With DFT (r2SCAN), we obtain for FeCo$_3$C$_2$ in Pm a shear modulus G of 101 GPa and a Young's modulus E of 265 GPa. Calculations on TaAu$_2$ in I4/mmm with DFT (r2SCAN) yield a cell volume per atom of 17.3 A^3/atom. Calculations on NbSiAs(001) surface in P4/nmm with DFT (r2SCAN) yield a surface energy γ of 0.93 J m-2. Calculations on CdIn$_2$GeN$_4$ in Pmn2$_1$ with DD-RSH-CAM with spin-orbit coupling yield a computed bandgap difference (lowest direct − fundamental, DD-RSH-CAM) of 0.00 eV. With r2SCAN+rVV10, we obtain for Na$_2$ScSbTe$_4$ in P2/m a computed band-gap energy of 1.22 eV. Calculations on Li$_3$DyAs$_2$ in P$\bar{3}$m1 with hybrid DFT (HSE06) (remark: 4f levels left out) yield a computed minimum vertical gap between the valence and conduction bands of 1.69 eV and a computed band-gap energy (incl. SOC) of 0.53 eV. With HSE06 with spin-orbit coupling where it matters, over all directions, we obtain for Al$_2$Ge$_2$O$_7$ in C2/c (carriers: electrons) a conduction-band effective mass of 0.41 m₀. When GeTe (R3m) is measured, the density is 6.14 g/cm³. With rev-vdW-DF2, we obtain for α-germanium telluride a calculated density of 6.03 g/cm³ and an E$_{hull}$ (compound itself excluded from the hull) of -52 meV atom⁻¹. With r2SCAN+rVV10, we obtain for Si$_4$B$_2$O$_{11}$ in P$\bar{1}$ a bulk modulus K of 40 GPa. Calculations on AlTaO4 in I41/a with hybrid DFT (HSE06) yield a computed minimum vertical gap between the valence and conduction bands of 5.33 eV and a computed band-gap energy (incl. SOC) of 5.28 eV. Calculations on Rb$_2$BaSi$_2$Te$_2$O$_{12}$ in R$\bar{3}$ with r2SCAN+rVV10 yield a bulk modulus K of 94 GPa. With r2SCAN+rVV10, we obtain for CaBi2Te4 in R-3m (no spin) a cell volume per atom of 34.5 A^3/atom. With DFT (r2SCAN), we obtain for Pd$_8$InB in P$\bar{3}$1m a shear modulus G of 46 GPa and a Young's modulus E of 128 GPa. With DFT (r2SCAN), we obtain for Ti$_{20}$PtCu$_{16}$P$_{24}$Te$_8$ in P$\bar{3}$m1 a cell volume per atom of 16.7 A^3/atom. Calculations on LaCo$_2$B$_2$(001) surface in I4/mmm (no spin) with r2SCAN+rVV10 yield a surface energy γ of 1.84 J m-2. With r2SCAN+rVV10, we obtain for stannite Cu$_2$CdSiTe$_4$(001) surface in I$\bar{4}$2m (remark: may be polar) a surface energy γ of 1.00 J m-2. Calculations on CaV$_3$O$_8$ in C2/m with hybrid DFT (HSE06) (remark: the magnetic order is undecided) yield a magnetic moment per atom of 0.08 Bohr magnetons per atom. Calculations on the (001) surface of Hf4AgHg in P4/mmm with r2SCAN+rVV10 yield a work function of 3.95 eV. With DFT (r2SCAN), we obtain for Cu3In3SnBi2 in P3m1 a heat of formation of 0.03 eV atom⁻¹. With hybrid DFT (HSE06), we obtain for MgIn$_2$Se$_2$S$_2$ in Imma a computed band-gap energy of 1.14 eV. With r2SCAN+rVV10, we obtain for PdRuSi$_2$Te$_2$ in P2$_1$/c a heat of formation of -0.33 eV atom⁻¹. Calculations on barium erbium niobate in #87 with DFT (r2SCAN) (remark: 4f levels left out) yield a computed band-gap energy of 3.57 eV. Calculations on Hg3BeSe4 in I-42m with the study of doping limits (r2SCAN+rVV10, against HSE06's band edges) yield an n-type doping limit below the conduction band minimum of -0.34 eV and a p-type doping limit relative to the valence band maximum of -0.15 eV. Calculations on the (001) surface of TiRu4Ga5 in P4/nmm with RPBE yield an E$_{ad}$ of H using RPBE of -0.21 eV, an energy of adsorption of CO (GGA-RPBE) of -0.34 eV and a H adsorption energy minus CO adsorption energy (RPBE) of 0.13 eV. With DFT (r2SCAN), we obtain for Mn$_2$Fe$_7$Si$_3$(010) surface in Cmcm a work function of 4.31 eV. Calculations on (NH$_4$)$_3$RbSn$_4$Cl$_{12}$ in P1 with DFT (r2SCAN) yield a heat of formation of -0.95 eV atom⁻¹. Calculations on ScZr$_2$Ni$_2$(20$\bar{1}$) surface in C2/m (no spin) with DFT (r2SCAN) yield a work function of 3.03 eV. Calculations on the (110) surface of Ni2AlSi in Fm-3m (no spin) with DFT (r2SCAN) yield a work function of 4.80 eV. Calculations on pyrochlore thallium iridate(331) surface with DFT (r2SCAN) yield a surface energy γ of 1.27 J m-2. With r2SCAN+U, we obtain for TaMo$_2$O$_6$(110) surface in P4$_2$nm (remark: with the H2O split) an E$_{ad}$ of H$_2$O on a metal(loid) cation of -1.46 eV and an adsorption energy difference (CO minus H$_2$O) at a metal or metalloid cation site of 0.44 eV. Calculations on Mg$_5$Co$_2$O$_8$ in Immm with r2SCAN+U yield a bulk modulus K of 156 GPa. Calculations on LaYO$_2$(O$_2$) in Cm with DFT (r2SCAN) yield a shear modulus G of 57 GPa and a Young's modulus E of 152 GPa.